Simulation summary

F-covered Cu(110) at a coverage of 11.2 F atoms/nm², starting from the clean surface (0.72 nm² cell) was studied in r²SCAN+rVV10 (remark: a rebuilt layer, which a real surface needn't reach; from a provisional projection), where its mean ICOHP of the intact back bonds to Cu before the modification (surface Cu bonded to 1 F of the added atoms) equals -0.83 eV and its mean ICOHP of the intact back bonds to Cu after the modification (surface Cu bonded to 1 F of the added atoms) equals -0.81 eV.